DFT results

Task: estimate the r2SCAN+rVV10 result for Tm2BaS4(101) surface in #62 (terminated by S over Tm and, on the other side, terminated by S over S, Tm, S and S).
Answer: surface energy γ̄ (mean of top and bottom surfaces) 0.93 J/m^2, energy of occupied surface states above the valence band maximum 0.30 eV and mean direction-averaged surface stress (tensile positive) 0.4 N/m

Task: estimate the r2SCAN with HSE06 band edges result for antisite platinum on the germanium sublattice (PtGe) in In6PtGe2O9 in #225.
Answer: zero-phonon line energy E_ZPL for capture of a hole by the defect with charge -2 1.42 eV, structural relaxation energy after a defect of charge -2 captures a hole 0.28 eV, average phonon energy for hole capture in charge state -2 48 meV, lower limit of the Huang-Rhys parameter for hole capture at q = -2 5.8, classical barrier for nonradiative hole capture in charge state -2 1.16 eV and PL peak position for radiative hole capture by the -2 charge state 1.14 eV